DFT results

Task: estimate the PBEsol ΔSCF on r²SCAN+rVV10 geometries result for a surface Zr atom (bonded to 6 O, and to Cl of the adsorbate; 1.3 Å below the adsorbate-free surface's top heavy atom; one of 4 alike) beside reacted GeCl4 (split into Cl3Ge (on O and Zr) and Cl (on Zr)) on clean (-111)-oriented monoclinic ZrO2 surface (adsorption density 0.75 nm⁻²) (remark: its lab check passed, but had no case like this; its calibration, in a metal, may not carry over; other products may be lower; less sure for a transition metal in a compound).
Answer: E_B(Zr 3d5/2) (adsorbate-free surface E_vac = 0, calibrated to one experimental line) 186.47 eV